Simulation summary

We ran DFT (r2SCAN) on trigonal lithium hexafluorogermanate (P321) and found that its refractive indices for light polarised (across c) is 1.432 and its refractive indices for light polarised (along c) is 1.419. We ran r²SCAN+rVV10 on orthorhombic Rb₂SnAs₂ (Ibam) (remark: without LO-TO splitting) and found that its highest zone-center phonon frequency is 235 cm-1. We ran DFT (r2SCAN) on LiBa2B5O10 (P21/m) (at 600 K) and found that its frequency below which heat is carried in 100 nm grains (50%) is 70 cm-1 and its frequency below which heat is carried in 100 nm grains (90%) is 790 cm-1. When mobile holes (h⁺) in CuAu-I GaAlAs₂ is calculated with HSE06 + SOC, the highest power factor over relaxation time (with a coefficient of at least 100 microvolt per K, 300 K) is 7.3 ×10¹⁰ W/(m K² s) and the highest power factor over relaxation time (with a coefficient of at least 100 microvolt per K, 600 K) is 30 ×10¹⁰ W/(m K² s).